First-principles data

HfZrTi2P2 (I4mm) | DFT-r2SCAN | formation energy: -1.24 eV/atom
Na3Mg2SbO6 (C2/m), (131) surface | DFT-r2SCAN | ionization potential: 4.81 eV
Na6LiBa2 (No. 164) | r2SCAN+rVV10 | density: 1.83 g/cm³ | energy above competing phases: 28 meV/atom | cohesive energy: 1.41 eV/atom | states at Fermi level: 0.52 per eV per atom
chalcopyrite CuBS2 | the study of doping limits (r2SCAN, against HSE06's band edges) | p-type doping limit above the valence-band top: -0.73 eV | n-type doping limit below the conduction-band bottom: 1.49 eV